{"compound": "uncovered (111) face of iridium", "system": "C atom (bonded to H, 2 C and Mg; one of 4 alike) of intact adsorbed MgCp2, coverage 0.98 per nm²", "method": "RPBE ΔSCF on r²SCAN+rVV10 geometries", "remark": "its lab check passed, but had no case like this; partly dissociated, with a bond stretched by over 18%; a charge-transfer final state, so the main line may lie higher", "core-level C 1s binding energy (from the Fermi level, calibrated to one measured line) [eV]": 284.23}
{"compound": "low-cristobalite SiO₂ (101) facet terminated by single silanols at 4.9/nm²", "system": "C atom (in a molecule with no bond to the surface; bonded to 3 H and C; one of 3 alike) of intact adsorbed tBuCOOH, coverage 0.61 per nm²", "method": "HSE06 ΔSCF on r²SCAN+rVV10 geometries", "remark": "its lab check passed, but had no case like this", "core-level C 1s binding energy (from the vacuum level of the adsorbate-free surface, calibrated to one measured line) [eV]": 290.61}
{"compound": "Ru(0001), with a quarter layer of O in hcp hollows (2×2)", "system": "C atom (bonded to 3 H and Pt, and to Ru of the surface) of intact adsorbed Pt(MeCp)Me3, coverage 0.99 per nm²", "method": "PBEsol ΔSCF on r²SCAN+rVV10 geometries", "remark": "its lab check passed, but had no case like this; partly dissociated, with a bond stretched by over 18%", "core-level C 1s binding energy (from the Fermi level, calibrated to one measured line) [eV]": 283.79}
{"compound": "hydroxylated monoclinic HfO2(-111), with 2.3 terminal OH and 2.3 bridging OH per nm²", "system": "C atom (bonded to 2 H and 2 C) of intact adsorbed (2,4-dimethylpentadienyl)(ethylcyclopentadienyl)ruthenium, coverage 0.76 per nm²", "method": "r²SCAN ΔSCF on r²SCAN+rVV10 geometries", "remark": "its lab check passed, but had no case like this", "core-level C 1s binding energy (from the vacuum level of the adsorbate-free surface, calibrated to one measured line) [eV]": 290.14}
{"compound": "Si(100)-(2×1), with one OH and one H on each dimer, and every OH on the same side of the row", "system": "C atom (in C2HF3O2; bonded to 3 F and C) of reacted CF3COOH (inserted into a surface Si-Si bond), coverage 0.85 per nm²", "method": "r²SCAN ΔSCF on r²SCAN+rVV10 geometries", "remark": "other products may be lower; less sure, as electrons probably drifted into a level that the hole pulls down", "core-level C 1s binding energy (from the vacuum level of the adsorbate-free surface, calibrated to one measured line) [eV]": 296.62}
{"compound": "Si₃N₄(0001) (β phase, NH₂: 6.0 nm⁻², NH: 6.0 nm⁻²)", "system": "C atom (in C5MoO5; bonded to O and Mo; C-O 1.15 Å, C-Mo 1.97 Å) of the adsorbed product of the step Mo(CO)6 → Mo(CO)5* + CO, coverage 0.67 per nm²", "method": "HSE06 ΔSCF on r²SCAN+rVV10 geometries", "remark": "its lab check passed, but had no case like this; the product may have lower forms", "core-level C 1s binding energy (from the vacuum level of the adsorbate-free surface, calibrated to one measured line) [eV]": 290.72}
{"compound": "TiN(100) (clean surface)", "system": "C atom (in C3H9Si; bonded to 3 H and Si, and to Ti of the surface) of reacted SiMe3Cl (split into C3H9Si (on N and Ti) and Cl (on Ti)), coverage 0.86 per nm²", "method": "RPBE ΔSCF on r²SCAN+rVV10 geometries", "remark": "its lab check passed, but had no case like this; other products may be lower", "core-level C 1s binding energy (from the Fermi level, calibrated to one measured line) [eV]": 285.05}
{"compound": "clean h-La₂O₃(0001) surface", "system": "C atom (in C2H3O2; bonded to 2 O and C, and to La of the surface) of reacted acetic acid (split into C2H3O2 (on La) and H (on O)), coverage 0.83 per nm²", "method": "r²SCAN ΔSCF on r²SCAN+rVV10 geometries", "remark": "its lab check passed, but had no case like this; other products may be lower; a little less sure, as it converged slowly", "core-level C 1s binding energy (from the vacuum level of the adsorbate-free surface, calibrated to one measured line) [eV]": 293.18}
{"compound": "Mo(110) with one threefold-site O atom per two top-layer Mo atoms (2×1 periodicity)", "system": "C atom (bonded to H and 2 C, and to 2 Mo of the surface) of intact adsorbed (benzene)(1,3-cyclohexadiene)ruthenium, coverage 0.89 per nm²", "method": "RPBE ΔSCF on r²SCAN+rVV10 geometries", "remark": "its lab check passed, but had no case like this; partly dissociated, with a bond stretched by over 18%; at best metastable, as a reacted form is lower", "core-level C 1s binding energy (from the Fermi level, calibrated to one measured line) [eV]": 284.11}
{"compound": "uncovered (111) face of copper", "system": "C atom (bonded to 3 H and In; one of 3 alike) of intact adsorbed InMe3, coverage 1.14 per nm²", "method": "RPBE ΔSCF on r²SCAN+rVV10 geometries", "remark": "its lab check passed, but had no case like this; at best metastable, as a reacted form is lower", "core-level C 1s binding energy (from the Fermi level, calibrated to one measured line) [eV]": 282.68}
{"compound": "bare amorphous InGaZnO₄ substrate", "system": "C atom (in C4H10Al; bonded to 2 H, C and Al; C-C 1.53 Å, C-Al 1.97 Å) of reacted AlEt3 (split into C4H10Al (on O) and C2H5 (on Ga)), coverage 0.86 per nm²", "method": "r²SCAN ΔSCF on r²SCAN+rVV10 geometries", "remark": "its lab check passed, but had no case like this; one small patch, and a learned potential made the glass; other products may be lower", "core-level C 1s binding energy (from the vacuum level of the adsorbate-free surface, calibrated to one measured line) [eV]": 288.69}
{"compound": "bare alpha-Al₂O₃ (0001)", "system": "C atom (bonded to H, C and N; C-C 1.37 Å, C-N 1.37 Å) of intact adsorbed pyrrole, coverage 0.73 per nm²", "method": "r²SCAN ΔSCF on r²SCAN+rVV10 geometries", "core-level C 1s binding energy (from the vacuum level of the adsorbate-free surface, calibrated to one measured line) [eV]": 290.73}
{"compound": "m-HfO₂(001) between two Ti₃AlC(001) contacts", "system": "C atom (bonded to 6 Ti at 2.02 to 2.16 Å; 4.0 Å from the defect's centre; 2.0 Å into the electrode from the electrode's outer plane) at O on C's site (2.1 Å into the electrode from the electrode's outer plane) in a stack", "method": "r²SCAN ΔSCF", "remark": "atoms' shifts narrowly missed their lab check; one small model of the interface; the stack's own moments are left out", "core-level C 1s binding energy (from the Fermi level, calibrated to one measured line) [eV]": 282.05, "core-level C 1s binding-energy shift (relative to the mean line inside the electrode without the defect) [eV]": 0.06}
{"compound": "clean (1̄11)-oriented monoclinic ZrO₂ surface", "system": "C atom (bonded to 2 H and 2 C; one of 2 alike) of intact adsorbed Ru(EtCp)2, coverage 0.75 per nm²", "method": "r²SCAN ΔSCF on r²SCAN+rVV10 geometries", "remark": "its lab check passed, but had no case like this", "core-level C 1s binding energy (from the vacuum level of the adsorbate-free surface, calibrated to one measured line) [eV]": 290.48}
{"compound": "RuAl(110) (clean surface)", "system": "C atom (bonded to 3 H and Zn; one of 2 alike) of intact adsorbed ZnMe2, coverage 1.00 per nm²", "method": "PBEsol ΔSCF on r²SCAN+rVV10 geometries", "remark": "its lab check passed, but had no case like this; at best metastable, as a reacted form is lower", "core-level C 1s binding energy (from the Fermi level, calibrated to one measured line) [eV]": 283.38}
{"compound": "gaseous triisopropylaluminium (Al(iPr)3)", "system": "C atom (bonded to 3 H and C; one of 6 alike), isolated molecule", "method": "PBEsol ΔSCF on r²SCAN+rVV10 geometries", "remark": "its lab check passed, but lacked some of these elements", "core-level C 1s binding energy (from the vacuum level, calibrated to one measured line) [eV]": 290.21, "core-level C 1s binding-energy shift (relative to C bonded to 4 H in gaseous CH4) [eV]": -0.63}
{"compound": "gaseous bis(1-dimethylamino-2-methyl-2-propoxo)germanium (Ge(dmamp)2)", "system": "C atom (bonded to 2 H, N and C; C-N 1.46 Å, C-C 1.54 Å), isolated molecule", "method": "HSE06 ΔSCF on r²SCAN+rVV10 geometries", "core-level C 1s binding energy (from the vacuum level, calibrated to one measured line) [eV]": 290.73, "core-level C 1s binding-energy shift (relative to C bonded to 4 H in gaseous CH4) [eV]": -0.11}
{"compound": "uncovered (111) face of rhodium", "system": "C atom (bonded to 3 H and C) of intact adsorbed EtSH, coverage 1.01 per nm²", "method": "PBEsol ΔSCF on r²SCAN+rVV10 geometries", "remark": "its lab check passed, but had no case like this; at best metastable, as a reacted form is lower; the hole is probably overscreened in this small cell", "core-level C 1s binding energy (from the Fermi level, calibrated to one measured line) [eV]": 284.97}
{"compound": "bare NiSi(010), in the setting Pnma, whose b is the shortest axis", "system": "C atom (in C2H6Al; bonded to 3 H and Al) of reacted AlMe3 (split into C2H6Al (on Ni and Si) and CH3 (on Si)), coverage 0.89 per nm²", "method": "r²SCAN ΔSCF on r²SCAN+rVV10 geometries", "remark": "its lab check passed, but had no case like this; the thin slab distorts; the surface is metastable, as it has a lower form; other products may be lower", "core-level C 1s binding energy (from the Fermi level, calibrated to one measured line) [eV]": 283.25}